## ligand redistribution MoOCl$_3$(g) + SiH(CH$_3$)$_3$(g) → MoH(O)Cl$_2$(g) + SiCl(CH$_3$)$_3$(g)
ωB97X-D3(BJ) results
S(products) − S(reactants) at 298 K and 1 bar: -2.4 J/(mol K)
vibrational zero-point term in Δ$_r$H: -1.3 kJ/mol

## amorphous indium gallium zinc oxide with an atomic ratio of In:Ga:Zn = 2:1:2, O atom (bonded to 1 In, 1 Ga and 3 Zn at 1.86 to 2.49 Å), melt-quench model no. 4, without defects
HSE06 on r2SCAN geometries results
remark: such values missed their lab check; a learned potential made the glass; the sign means little, as η is near 1
electric quadrupole coupling constant C_Q of the O-17 nucleus: 1.78 MHz

## first transition state in the aqueous cleavage of the Si-O bond of Si(OSiH3)(OH)2-OSiH3 (a cluster model of SiO2) by H2O2 (keeping its O-O bond), 3 further explicit waters, etchant at 1 mol/L, associative path; at this point: Si-O forms and H transfer
B3LYP-D4/C-PCM results
Si(central)–O(leaving) bond length: 1.683 angstrom
imaginary-mode frequency ν$_i$ (magnitude): 425 cm^-1
internuclear distance of the nascent Si–O bond: 1.948 angstrom
attack angle relative to the bond to the leaving group: 86 deg

## one Ta adatom on unpassivated Si(100) with buckled Si–Si dimers in a p(2×2) arrangement
r2SCAN+rVV10 results
d(ad–Si), shortest, most stable site: 2.44 angstrom
adatom z coordinate at its ground-state site, with the clean surface's topmost atom at z = 0: 0.40 angstrom
abs(m$_s$) of the adatom from Hirshfeld partitioning, lowest-energy adsorption site: 0.76 μ_B

## gaseous SiMeF3, name: trifluoro(methyl)silane
B2GP-PLYP-D3(BJ)//ωB97X-D3(BJ) results
remark: not checked against measurements
vertical IP: 13.14 eV
IP_ad: 11.65 eV

## gas-phase reaction [Sb(OiPr)3]2 → 2 Sb(OiPr)3
r2SCAN-D4//PBE0-D3(BJ) results
remark: not checked against measurements
heat of dissociation at 298 K: 56.2 kJ/mol

## gas-phase dissociation In(SiMe3)Cl2 → In(SiMe3)Cl + Cl
PBE0-D3(BJ)//ωB97X-D3(BJ) results
remark: not checked against measurements
bond strength (BDE, 0 K): 3.90 eV

## amorphous HfO2 with 6.7 OH per nm², reaction O-H* + HfCp(NMe2)3 → O-Hf(C5H5)(NMe2)2* + HNMe2 (HfCp(NMe2)3 = (cyclopentadienyl)tris(dimethylamido)hafnium) at a full inhibitor layer of hexafluoroacetylacetone (enol) (bound by Hhfac + OH* → C5HO2F6* + H2O; 2.5 per nm²), less one molecule per cell,, 1.19 nm² cell
optB88-vdW//r2SCAN+rVV10 results
remark: not checked against measurements; one patch of a glass that a learned potential made; the reference layer relaxed to a lower form
adsorbed-product state energy with respect to the isolated reactants: -1.39 eV
ΔE$_{rxn}$ (separated reactants → separated products): -0.54 eV

## OH-terminated α-quartz SiO$_2$(0001) (9.7 geminal OH per nm²) after uptake of 2.8 HCl per nm², cell area 1.44 nm²
rev-vdW-DF2//r2SCAN+rVV10 results
E$_{vac}$(modified) − E$_{vac}$(unmodified), each relative to the potential deep in the slab: 0.46 eV

## non-polar orthorhombic (Pbcn) HfO2 with Si on 6.25% of the cation sites, with the dopants filling adjacent cation planes in turn, normal to the polar phase's c axis, relaxed lattice, Hf$_{30}$Si$_2$O$_{64}$ simulation cell
r2SCAN+rVV10 results
remark: not checked against measurements
pseudocubic short-axis length: 4.880 angstrom
b$_{pc}$ (a$_{pc}$ ≤ b$_{pc}$ ≤ c$_{pc}$): 5.134 angstrom
largest pseudocubic lattice parameter: 5.654 angstrom

## gas-phase dissociative electron attachment e⁻ + nBuSH → CH3CH2CH2CHSH + H⁻, parent molecule: 1-butanethiol
B2GP-PLYP-D3(BJ)//ωB97X-D3(BJ) results
remark: not checked against measurements
reaction threshold energy from thermochemistry at 0 K: 3.37 eV

## random zinc-blende CdTe0.667Se0.333 alloy
r²SCAN results
average Bader charge on Cd: 0.69 e
average Bader charge on Te: -0.62 e
average Bader charge on Se: -0.82 e